Simulation summary

Crystal & Symmetry & System & Functional & Remark & Energy of formation [eV/atom] \\
\hline
SbGaSe$_2$Te & Pm & - & MACE-MPA-0 (machine-learned potential) & doubtful: it includes the strain energy of another functional's geometry & -0.25 \\
PdNiGeSi & Pmn21 & - & r2SCAN & doubtful: it includes the strain energy of another functional's geometry & -0.36 \\
Sb2SeTe2 & R3m & sheet, 1 layer & PET-OMat-S+D3(BJ) (machine-learned potential) & - & -0.09 \\
Zn$_2$Ge$_2$As$_3$P & C2 & - & SevenNet-l3i5 (machine-learned potential) & - & -0.19 \\
NiPdSi & Amm2 & - & PBEsol & - & -0.63 \\
monoclinic ordered In$_{0.5}$Ga$_{0.5}$AlO$_3$ & Pm & - & vdW-DF-cx & doubtful: it includes the strain energy of another functional's geometry & -2.39 \\
cadmium zinc telluride Cd$_2$ZnTe$_3$ & P3m1 & - & PBE & - & -0.44 \\
tin silicide SnSi$_3$ & Fmm2 & - & PBE & - & 0.19 \\
magnesium zinc oxide Mg$_2$ZnO$_3$ & P$\bar{3}$m1 & - & r2SCAN & - & -2.49 \\
scandium tantalum niobium oxide Sc$_2$TaNbO$_8$ & P2 & - & PBE & doubtful: it includes the strain energy of another functional's geometry & -3.13 \\
NaInTe2 & I4/mcm & - & PET-MAD-S 1.6 (machine-learned potential) & - & -0.76 \\
ThGeO4 & I41/amd & - & LDA & - & -3.16 \\
SiGeO4 & P63mc & - & revPBE+D3(BJ) & - & -1.96 \\
Pd-Ag-Sn compound Pd$_4$Ag$_5$Sn$_3$ & P3m1 & - & PBE & doubtful: it includes the strain energy of another functional's geometry & -0.18 \\
PbSiGe$_2$ & I$\bar{4}$2d & - & PBE & - & 0.17 \\
W$_2$Ta$_2$S$_3$Te$_5$ & P3m1 & - & LDA & doubtful: it includes the strain energy of another functional's geometry & -0.43 \\